γ-Ag2WO4 [Fd-3m] by HSE → formation energy -1.27 eV per atom; vs observed: Ag2WO4 (phase not stated): formation enthalpy -221.2 kcal/mol, or -1.37 eV/atom (298 K)
Sn1 V5 [Cmmm, no. 65] by PET-MAD-S 1.6 (machine-learned potential) → formation energy -0.06 eV per atom
Fe12Pd3Pt [Im-3m] by GGA-PBEsol → formation energy 0.06 eV per atom
Al6 La2 Pt1 Si4 [R-3m, no. 166] by r²SCAN → formation energy -0.61 eV per atom